First-principles data

amorphous In-Ga-Zn-O (In:Ga:Zn = 10:1:1), O atom (bonded to 4 In; 2.77 Å from the defect) at an O vacancy holding two H (charge 0; as two H on metals; the missing O was bonded to 2 In and 1 Ga; nearest metals In at 1.8 Å, In at 2.1 Å, Ga at 2.9 Å, In at 3.2 Å and In at 3.5 Å) | HSE06 on r2SCAN geometries (remark: such values missed their lab check; a learned potential made the glass) | ¹⁷O NMR quadrupolar coupling parameter C_Q -2.55 MHz
amorphous In-Ga-Zn oxide (In:Ga:Zn = 5:1:6), O atom (bonded to 1 In and 2 Zn at 1.94 to 2.12 Å), defect-free, quenched sample 7 | HSE06 on r2SCAN geometries (remark: such values missed their lab check; a learned potential made the glass; the sign means little, as η is near 1) | ¹⁷O NMR quadrupolar coupling parameter C_Q 3.82 MHz